Simulation summary

Task: estimate the DFT (r2SCAN) result for N on O's site next to interstitial H in rutile GeO2 [P42/mnm] (charge +1, Cs symmetry, atom: the defect's H, with 1 O as neighbours).
Answer: highest single-atom vibrational wavenumber with all other atoms frozen 3207 cm^-1, second-highest vibrational wavenumber from the single-atom partial Hessian (all other atoms frozen) 1259 cm^-1 and lowest vibrational wavenumber from the single-atom partial Hessian (all other atoms frozen) 889 cm^-1